formula; space group; system; method; remark; ionization potential [eV]
InGa3AlP5; Cm; (010) surface, 7.8 Å film; MS-B86bl; -; 5.46
CuSbSe (010) surface; No. 62; film 6.1 angstroms in thickness; r2SCAN+D3(BJ); -; 4.92
MgHgZnS3; Imm2; (010) surface, 8.0 Å film; mTASK; -; 5.89
RbLiCdS2 (010) surface; No. 12; film 4.2 angstroms in thickness; DFT-HSE06; -; 5.41
MnOF2; P21/c; (010) surface, 4.9 Å film; DFT-r2SCAN; -; 6.31
BiSeBr; No. 186; atomically thin sheet, 4-layer stack; PBEsol+D3(BJ); doubtful; 6.28
Cs2AgFeCl6; Fm-3m; (110) surface, 14.3 Å film; AM05; not the ground state; 5.51
BeZn2STe2; P63mc; (10-10) surface, 10.4 Å film; DFT-PBEsol; -; 5.02
InAl2NAs2 (010) surface; No. 8; film 7.5 angstroms in thickness; DFT-r2SCAN; -; 5.25
Sr4Bi2O; I4mm; (100) surface, 9.9 Å film; DFT-r2SCAN; -; 2.73
Li2O (001) surface; No. 136; film 18.4 angstroms in thickness; HISS; -; 6.39
Sb6SeTe8; No. 12; atomically thin sheet, 1L; HISS; -; 5.32